Calculated properties

Calculations on the (11-1) face of CaNb(PO₄)₂ in C2/m (half a layer of CaO₂ termination above O) with r²SCAN yield a γ_surf of 0.63 J/m².